La2SeF4 (R-3m) | HSE06 | lattice thermal conductivity in its best direction at 300 K by the Boltzmann equation in HSE06 2.47 W/(m K)
Ag2CdSnSeS3 (Pc), temperature: 300 | HSE06 | lattice thermal conductivity in its best direction at 300 K by the Boltzmann equation in HSE06 1.15 W/(m K) | mean lattice thermal conductivity with one isotope of each element at 300 K by the Boltzmann equation in HSE06 1.07 W/(m K) | share of the heat-carrying phonons' scattering that is by four-phonon collisions at 300 K by the Boltzmann equation in HSE06 27.0 % | free path beyond which half of the heat is carried at 300 K by the Boltzmann equation in HSE06 63.5 nm | lattice thermal conductivity along a at 300 K by the Boltzmann equation in HSE06 1.13 W/(m K) | lattice thermal conductivity along b at 300 K by the Boltzmann equation in HSE06 1.04 W/(m K)